Calculated properties

compound & symmetry & method & formation energy [eV per atom] \\
\hline
SnGeSb2Te5 & Cm & LDA & -0.07 \\